tetragonal SiO2 in I41/amd, tetragonal, (100)-plane biaxial strain: +4.5%, cell clamped out of plane | BKS (force field) | strain-induced change in total energy 77.72 meV per atom | mean biaxial stress (tension positive) 30.00 GPa
monoclinic Li2HfO3 in C2/m, monoclinic, (001)-plane biaxial strain: +1% | DFT-PBEsol | strain-induced change in total energy 2.149 meV per atom | mean biaxial stress (tension positive) 3.180 GPa
monoclinic Hf3ZrSe5Te3 in Pm, monoclinic, (001)-plane biaxial strain: -4.5%, cell clamped out of plane | PBE+D3(BJ) | strain-induced change in total energy 37.74 meV per atom | mean biaxial stress (tension positive) -5.522 GPa
TlSe-type TlInTe2, (110)-plane biaxial strain: -1% | CHGNet 0.3.0 (machine-learned potential) | strain-induced change in total energy 0.290 meV per atom | mean biaxial stress (tension positive) -0.124 GPa
trigonal HgCd2S2Se in P3m1, trigonal, (0001)-plane biaxial strain: -0.8% | PET-OMat-S (machine-learned potential) | strain-induced change in total energy 0.985 meV per atom | mean biaxial stress (tension positive) -0.709 GPa
tetragonal InGa2P3 in I-4m2, tetragonal, strained +4.5% in shear between [100] and [001] | GFN1-xTB (tight binding) | strain-induced change in total energy 6.697 meV per atom | shear component of the stress tensor 2.039 GPa
monoclinic In4NPAs2 in Cm, monoclinic, (001)-plane biaxial strain: +2.4% | DFT-PBEsol | strain-induced change in total energy 7.528 meV per atom | mean biaxial stress (tension positive) 2.148 GPa
tetragonal PtZnSeTe in P4/mmm, tetragonal, uniaxially strained by +1.2% along [110] | PET-MAD-S 1.6 (machine-learned potential) | strain-induced change in total energy 1.459 meV per atom | uniaxial stress (tension positive) 1.876 GPa
orthorhombic Ni4As3Bi in Pmm2, orthorhombic, uniaxial strain ∥ [100]: -1.5%, transverse dimensions constant | MACE-MPA-0 (machine-learned potential) | strain-induced change in total energy 2.231 meV per atom | uniaxial stress (tension positive) -3.066 GPa
orthorhombic ordered InTe0.5S0.5 in Ima2, orthorhombic, uniaxially strained by -1% along [100] | DFT-r2SCAN | strain-induced change in total energy 0.579 meV per atom | uniaxial stress (tension positive) -0.604 GPa
Al3PAs2 in I-4m2, -1.5% uniaxial strain along [100] | GFN1-xTB (tight binding) | strain-induced change in total energy 1.375 meV per atom | uniaxial stress (tension positive) -1.370 GPa
HfZrSe4, sheet, +2% biaxial strain in its plane | PET-OMAD-S (machine-learned potential) | strain-induced change in total energy 6.667 meV per atom | average in-plane stress (tensile positive) 1.300 N/m
monoclinic Y2ZrO5 in C2/c, monoclinic, (001)-plane biaxial strain: +2.25%, cell clamped out of plane | DFT-PBE | strain-induced change in total energy 15.63 meV per atom | mean biaxial stress (tension positive) 7.274 GPa
monoclinic BaSrTe2O6 in Pm, monoclinic, (001)-plane biaxial strain: +2% | SevenNet-l3i5+D3(BJ) (machine-learned potential) | strain-induced change in total energy 4.585 meV per atom | mean biaxial stress (tension positive) 1.976 GPa
rhombohedral GaBAs2 in R3m, rhombohedral, (0001)-plane biaxial strain: -1.5% | DFT-PBEsol | strain-induced change in total energy 5.531 meV per atom | mean biaxial stress (tension positive) -3.180 GPa
tetragonal PbSn4S5 in I4/mmm, tetragonal, uniaxial strain ∥ [110]: +2%, transverse dimensions constant | MACE-MPA-0 (machine-learned potential) | strain-induced change in total energy 3.471 meV per atom | uniaxial stress (tension positive) 2.114 GPa
rhombohedral Fe2O3 in R-3c, rhombohedral, uniaxial strain ∥ [1-100]: +1.5%, transverse dimensions constant | CHGNet 0.3.0 (machine-learned potential) | strain-induced change in total energy 1.513 meV per atom | uniaxial stress (tension positive) 2.989 GPa
rhombohedral ordered In0.6Ga0.4As in R3m, rhombohedral, (11-20)-plane biaxial strain: +1.6%, cell clamped out of plane | DFT-r2SCAN | strain-induced change in total energy 5.758 meV per atom | mean biaxial stress (tension positive) 2.228 GPa
trigonal HgZn3S2Te2 in P3m1, trigonal, (0001)-plane biaxial strain: -3% | Stillinger-Weber (force field) | strain-induced change in total energy 26.71 meV per atom | mean biaxial stress (tension positive) -6.074 GPa
monoclinic AgO in P21/c, monoclinic, (001)-plane biaxial strain: +1.6% | WC (remark: doubtful) | strain-induced change in total energy 1.852 meV per atom | mean biaxial stress (tension positive) 1.464 GPa
monoclinic ordered W0.6Mo0.4 in C2/m, monoclinic, (010)-plane biaxial strain: +2% | EAM (force field) | strain-induced change in total energy 18.96 meV per atom | mean biaxial stress (tension positive) 9.240 GPa
trigonal NiZnInBi in P3m1, trigonal, (0001)-plane biaxial strain: +1% | PET-MAD-S 1.6 (machine-learned potential) | strain-induced change in total energy 1.606 meV per atom | mean biaxial stress (tension positive) 1.241 GPa
trigonal Cd4Hg2SSe5 in P3m1, trigonal, (11-20)-plane biaxial strain: +0.8% | Stillinger-Weber (force field) | strain-induced change in total energy 1.148 meV per atom | mean biaxial stress (tension positive) 0.824 GPa
orthorhombic PtNiGeSi in Pmn21, orthorhombic, (001)-plane biaxial strain: +2.4%, cell clamped out of plane | PET-OMat-S (machine-learned potential) | strain-induced change in total energy 16.13 meV per atom | mean biaxial stress (tension positive) 6.919 GPa
orthorhombic HfTi2N3 in Immm, orthorhombic, uniaxially strained by -1.2% along [100] | PET-OMat-S (machine-learned potential) | strain-induced change in total energy 1.713 meV per atom | uniaxial stress (tension positive) -4.441 GPa
trigonal Cd2PI in P3m1, trigonal, (0001)-plane biaxial strain: -2.4% | rev-vdW-DF2 | strain-induced change in total energy 11.68 meV per atom | mean biaxial stress (tension positive) -2.406 GPa
monoclinic ordered In0.75Al0.25N in C2/m, monoclinic, uniaxial strain ∥ [001]: +2%, transverse dimensions constant | DFT-PBEsol | strain-induced change in total energy 3.889 meV per atom | uniaxial stress (tension positive) 5.446 GPa
hexagonal La7Ni3 in P63mc, hexagonal, (10-10)-plane biaxial strain: +2% | MACE-MPA-0 (machine-learned potential) | strain-induced change in total energy 3.531 meV per atom | mean biaxial stress (tension positive) 0.982 GPa
tetragonal Ba2ScTaO6 in P4/mmm, tetragonal, uniaxially strained by +1% along [100] | DFT-PBEsol | strain-induced change in total energy 1.146 meV per atom | uniaxial stress (tension positive) 2.827 GPa
trigonal CoNiCu in P3m1, trigonal, (10-10)-plane biaxial strain: +0.75% | EAM (force field) | strain-induced change in total energy 1.008 meV per atom | mean biaxial stress (tension positive) 1.893 GPa
Hf4CoIr3Sb4 in P-43m, +3% uniaxial strain along [111] | MACE-MPA-0 (machine-learned potential) | strain-induced change in total energy 10.07 meV per atom | uniaxial stress (tension positive) 5.375 GPa
orthorhombic Ga2AlAs3 in Imm2, orthorhombic, (001)-plane biaxial strain: +2% | GFN1-xTB (tight binding) | strain-induced change in total energy 4.434 meV per atom | mean biaxial stress (tension positive) 1.462 GPa